Computed values

[rev-vdW-DF2] CH3C(O)2CHCO on Ir(100): shortest bond from adsorbate O to surface Ir = 2.00 Å, shortest bond from adsorbate C to surface Ir = 2.01 Å, longest C-C bond length within the adsorbate = 1.53 Å, longest C-O bond length within the adsorbate = 1.52 Å